Within rSCAN, Hf2NbGe (P4/mmm, tetragonal) is found to have a mean density of states in a window of roughly ±0.2 eV centred on EF of 0.671 states/eV per atom and a Fermi velocity averaged over the Fermi surface of 3.770 10⁵ m/s.

Within r²SCAN, TaWN (P4/nmm, tetragonal) is found to have a mean density of states in a window of roughly ±0.2 eV centred on EF of 0.246 states/eV per atom, a polarization-averaged intraband plasma energy of 5.353 eV, a bare in-plane plasma frequency ωp,ab of 6.369 eV, an intraband plasma energy for polarisation parallel to the c axis of 2.200 eV, a direction-averaged ρλ of 14.04 10⁻¹⁶ Ω m² and a basal-plane ρλ of 9.969 10⁻¹⁶ Ω m².

Within HSEsol, LaIrSiP (P4/nmm, tetragonal) is found to have a mean density of states in a window of roughly ±0.2 eV centred on EF of 0.277 states/eV per atom.

Within HSE, Mo2VN3 (Amm2) is found to have a mean density of states in a window of roughly ±0.2 eV centred on EF of 0.393 states/eV per atom.

Hf2WAg (P4/mmm, tetragonal) was studied in r²SCAN, where its mean density of states in a window of roughly ±0.2 eV centred on EF equals 0.745 states/eV per atom, its Fermi velocity averaged over the Fermi surface equals 4.287 10⁵ m/s, its polarization-averaged intraband plasma energy equals 4.703 eV, its bare in-plane plasma frequency ωp,ab equals 4.667 eV, its intraband plasma energy for polarisation parallel to the c axis equals 4.775 eV and its direction-averaged ρλ equals 11.21 10⁻¹⁶ Ω m².

Zr2TiNb6 (Fmmm, orthorhombic) (at 6 GPa) was studied in HSE, where its mean density of states in a window of roughly ±0.2 eV centred on EF equals 1.159 states/eV per atom.

Within GGA-PBEsol, SmIr2Sn2 (I4/mmm, tetragonal) is found to have a mean density of states in a window of roughly ±0.2 eV centred on EF of 2.099 states/eV per atom, a near-EF spin polarization of 82.43 % and a largest local spin magnetic moment μ_spin of 5.681 μ_B.

Within DFT-LDA, Ca2LaAlN (P4/mmm) (on the lattice of Ca2LaInN) is found to have a mean density of states in a window of roughly ±0.2 eV centred on EF of 0.987 states/eV per atom.

Within LAK, InYAl (P63/mmc, hexagonal) is found to have a mean density of states in a window of roughly ±0.2 eV centred on EF of 0.371 states/eV per atom.

VW2 (C2/m) was studied in GGA-PBEsol, where its mean density of states in a window of roughly ±0.2 eV centred on EF equals 0.506 states/eV per atom, its G_Hill equals 113.8 GPa, its E_Hill equals 300.9 GPa, its ν (Hill average) equals 0.322, its longitudinal sound velocity vl (polycrystalline) equals 5.253 km s⁻¹ and its aggregate shear-wave velocity VS equals 2.691 km s⁻¹.

Within DFT-LDA, VTe4 (P4/mcc, tetragonal) (at the lattice parameters of TaTe4) is found to have a mean density of states in a window of roughly ±0.2 eV centred on EF of 0.448 states/eV per atom.

Ca2Ir2GaSi (P4mm) was studied in revTPSS, where its mean density of states in a window of roughly ±0.2 eV centred on EF equals 0.460 states/eV per atom.

Within HSE, ZrIr2SSe5 (Cm, monoclinic) is found to have a mean density of states in a window of roughly ±0.2 eV centred on EF of 0.363 states/eV per atom.

Sc2O (P63mc, hexagonal) (at the lattice parameters of Sc2N) was studied in LDA (VWN), where its mean density of states in a window of roughly ±0.2 eV centred on EF equals 0.892 states/eV per atom.

In2SnBi2 (C2/m, monoclinic) was studied in GGA-PBEsol (remark: doubtful), where its mean density of states in a window of roughly ±0.2 eV centred on EF equals 0.468 states/eV per atom.

Within HSE, Ru2O2IBr3 (P1, triclinic) (at the lattice parameters of Nb2O2IBr3) is found to have a mean density of states in a window of roughly ±0.2 eV centred on EF of 0.357 states/eV per atom.

Ca3Al4Zn2 (P-62m) (on the lattice of Ca3Al4Sn2) was studied in r²SCAN (remark: doubtful), where its mean density of states in a window of roughly ±0.2 eV centred on EF equals 0.430 states/eV per atom.

Within r²SCAN, Mo2N (P-31m) (on the lattice of Nb2N) is found to have a mean density of states in a window of roughly ±0.2 eV centred on EF of 0.681 states/eV per atom.

Within DFT-LDA, Pt (platinum) (Fm-3m, cubic) (+2% uniaxial deformation along [001]) is found to have a mean density of states in a window of roughly ±0.2 eV centred on EF of 1.732 states/eV per atom, a Fermi velocity averaged over the Fermi surface of 4.418 10⁵ m/s, a ΔE vs. the undeformed cell of 3.134 meV per atom and a uniaxial tensile stress (negative in compression) of 3.453 GPa.

SrAgSi (I-4m2, tetragonal) was studied in HSE12s, where its mean density of states in a window of roughly ±0.2 eV centred on EF equals 0.592 states/eV per atom.

Within r²SCAN, VZr2TiN4 (Cmmm, orthorhombic) (remark: doubtful) is found to have a mean density of states in a window of roughly ±0.2 eV centred on EF of 0.293 states/eV per atom, a near-EF spin polarization of -45.09 % and a largest local spin magnetic moment μ_spin of 1.963 μ_B.

Within GGA-PBEsol, SrIrCuZn (R3m, rhombohedral) (ε = -1.5% along [1-100], all other strain components zero) is found to have a mean density of states in a window of roughly ±0.2 eV centred on EF of 0.445 states/eV per atom, a Fermi velocity averaged over the Fermi surface of 4.741 10⁵ m/s, a ΔE vs. the undeformed cell of 2.560 meV per atom and a uniaxial tensile stress (negative in compression) of -2.706 GPa.

SnVS4 (R3m) (on the lattice of SnMoS4) was studied in rVV10, where its mean density of states in a window of roughly ±0.2 eV centred on EF equals 0.329 states/eV per atom, its near-EF spin polarization equals -18.37 % and its largest local spin magnetic moment μ_spin equals 1.018 μ_B.

Hf2Co3Al (Cmmm, orthorhombic) was studied in r²SCAN, where its mean density of states in a window of roughly ±0.2 eV centred on EF equals 0.320 states/eV per atom, its near-EF spin polarization equals 81.27 % and its largest local spin magnetic moment μ_spin equals 1.158 μ_B.